[HSE] orthorhombic IrIn3(100) surface (Pnma), film 11.2 angstroms in thickness: workfunction = 4.3 eV
[DFT-LDA] tetragonal La4Sn2O(100) surface (I4/mmm), film 12.1 angstroms in thickness: workfunction = 2.9 eV